- 3C-SiC, (O$_\text{C}$ + V$_\text{C}$) complex, 3C polytype, charge +1, spin 1/2, about Cs symmetry, nucleus: Si with 2 C at 2.02 Å and 3 Si at 2.35 to 2.63 Å, 2.63 Å from the atom with the most spin: DFT-HSE06 (remark: the isotropic part lacks core polarization) isotropic ²⁹Si hyperfine parameter A$_{iso}$ 96.1 MHz, anisotropic part b of the silicon-29 hyperfine interaction (where A∥ = a + 2b) -8.59 MHz
- amorphous 2:1:3 indium-gallium-zinc oxide, In atom (with a share of the trapped electrons; neighbours O at 2.11, 2.13 and 2.17 Å; nearest metal Zn at 2.63 Å; 1.23 Å from the defect) at an O vacancy (charge 0; the missing O was bonded to 1 In and 2 Zn; nearest metals In at 1.2 Å, Zn at 2.3 Å, Zn at 2.4 Å, In at 3.0 Å and Zn at 3.1 Å): HSE06 ΔSCF on r2SCAN geometries (remark: not checked against measurements; a learned potential made the glass; includes a lasting rearrangement of the glass) In 3d core-level binding energy shift relative to the In average in the defect-free film 0.01 eV
- zinc-blende GaAs [F$\bar{4}$3m], H$_\text{As}$, neutral, off-site H, vacancy–interstitial-like, defect concentration 1×10²⁰ cm⁻³, 300 K, RTA: r2SCAN + T-matrix and Boltzmann transport (remark: this method missed its lab check; rough, as an atom is too loosely held to be harmonic) phonon frequency at 50% cumulative lattice thermal conductivity 1.9 THz, MFP below which phonons contribute 50% of the lattice thermal conductivity 29 nm
- gas-phase ion-pair formation e⁻ + EtNH2 → CH3CHNH2⁺ + H⁻ + e⁻, parent molecule: ethylamine: B2GP-PLYP-D3(BJ)//ωB97X-D3(BJ) (remark: not checked against measurements) thermochemical threshold at 0 K 8.92 eV
- AlH$_2$I* dissociation to AlHI* + H* at the (110) surface of molybdenum: RPBE//rev-vdW-DF2 (remark: a bond is so stretched that an adsorbate may be little more than its pieces) E$_{TS}$ − E$_{IS}$, with the adsorbed reactant as initial state 0.07 eV
- Al$_2$O$_3$(0001) (α phase, clean surface), surface Al atom (bonded to 3 O, and to F of the adsorbate; 0.3 Å above the adsorbate-free surface's top heavy atom) beside intact adsorbed WF6, at a coverage of 0.73/nm²: PBEsol ΔSCF on r2SCAN+rVV10 geometries (remark: its lab check passed, but had no case like this; partly dissociated, with a bond stretched by over 18%; at best metastable, as a reacted form is lower; a bond of the surface opens) ΔBE(Al 2p3/2) vs. the substrate peak 0.22 eV
- monoclinic HfO2 [P21/c], Fe on Hf's site, net spin 5 μB at charge -1 and 4 μB at charge -2: DFT-HSE06 (remark: such energies were too low in their lab check) vertical emission energy for radiative electron capture at charge state -1 1.22 eV, vertical optical ionization energy, electron to the conduction band, initial charge state -2 3.10 eV
- one Rh atom on free-standing pristine monolayer 1H-WS2: r2SCAN+rVV10 (remark: not checked against measurements) through-sheet diffusion barrier from where the atom lands 4.67 eV